Calculated properties

H2(H3SiO)Si–OSiF3 species by CCSD(T) at the basis limit → ΔE_rxn (with CF radical) -1.005 eV
HF2Si–OSiF3 species by CCSD(T) (Psi4, jul-cc-pV(D+d)Z) → ΔE_rxn (with CF radical) -1.421 eV